DFT results

formula  symmetry  method  result
CsGeAt3  R3m  r2SCAN shifted to the HSE06 gap + spin-orbit coupling  refractive index at 589 nm (across c) 3.02; refractive index at 589 nm (along c) 2.78
NbS2Br2  P-1  r2SCAN+rVV10  nearest neighbours (S–S) 2.01 Å; nearest neighbours (Nb–S) 2.48 Å; nearest neighbours (Nb–Br) 2.73 Å
CdCuPr  P-62m  DFT (r2SCAN)  shear modulus 22.0 GPa; Young's modulus 59.6 GPa; Poisson ratio 0.35; density 7.77 g/cm³; hydrostatic bulk modulus 68.0 GPa; universal anisotropy index 0.97
InPb2Tl2Br7  Imm2  r2SCAN+rVV10  electrons per atom (filled shells, In 5s) 2.0; band centre from the valence band top (filled shells, In 5s) -2.14 eV; electrons per atom (filled shells, In 5p) 0.7; electrons per atom (filled shells, Br 4p) 5.4; band centre from the valence band top (filled shells, Br 4p) -1.96 eV
AuCo2La6  Immm  DFT (r2SCAN)  plasma frequency 1.90 eV; rms Fermi velocity 2.12 ×10⁵ m/s; resistivity times mean free path 31.9 ×10⁻¹⁶ Ω m²; lowest plasma frequency 1.87 eV; highest plasma frequency 1.93 eV; resistivity times mean free path along best axis 30.8 ×10⁻¹⁶ Ω m²
In3Zr3Hf2  Immm  DFT (r2SCAN)  bulk modulus 105 GPa
Ba4TeS3  Cmmm  r2SCAN+rVV10  mean Bader basin volume (Ba) 28.4 Å³; mean Bader basin volume (Te) 50.3 Å³; mean Bader basin volume (S) 39.2 Å³
PbAg3Cl8  Cm  r2SCAN+rVV10  volume 25.2 Å³/atom